Calculated properties

formula & space group & theory & formation enthalpy [eV/atom] & expt. \\
\hline
Au$_{2}$Cu$_{2}$Pt & I4/mmm & r²SCAN & -0.11 & - \\
Cl$_{2}$Zr & P3m1 & r2SCAN+rVV10 & -1.92 & Cl2Zr (phase not stated): formation enthalpy = -120 kcal/mol (single crystal, 298.15 K) \\
AgI$_{2}$Na & R$\bar{3}$m & r²SCAN & -0.86 & - \\
Al$_{2}$Co$_{15}$La$_{2}$ & R$\bar{3}$m & r²SCAN & -0.06 & - \\
F$_{5}$NaV$_{2}$ & Imm2 & r2SCAN+U & -2.78 & - \\
Au$_{2}$Br$_{2}$F$_{4}$Sn & Fmmm & r2SCAN+rVV10 & -1.49 & - \\
F$_{6}$LuY & P$\bar{3}$ & r²SCAN & -4.42 & - \\
Li4SnS4 & C2/c & PBEsol & -1.00 & - \\
BaSe$_{3}$Ti & Cmc2$_{1}$ & r2SCAN+rVV10 & -1.78 & - \\
CoCrO$_{5}$P & C2/m & r2SCAN+U & -2.17 & - \\
LiPrS$_{2}$ & I4$_{1}$/amd & r²SCAN & -2.03 & - \\
Co$_{2}$P$_{2}$Y & I4/mmm & r²SCAN & -1.03 & - \\
FHf$_{2}$InO$_{5}$ & Imm2 & HSE06 & -3.00 & - \\
Li2MoTcO6 & R3 & r2SCAN+U & -2.03 & - \\
ordered CN$_{2}$Te$_{0.5}$S$_{0.5}$ & P2$_{1}$ & r2SCAN+D4 & 0.45 & - \\
L12 MnPd$_{3}$ & - & r²SCAN & -0.36 & - \\